Computed values

When AlB$_{2}$Ga$_{2}$P$_{5}$ (R3m) is calculated with DFT (PBEsol), the heat of formation is -0.21 eV/atom.
When La8In6AlTl (Fmm2) is calculated with r2SCAN meta-GGA (remark: doubtful: it includes the strain energy of another functional's geometry), the heat of formation is -0.59 eV/atom.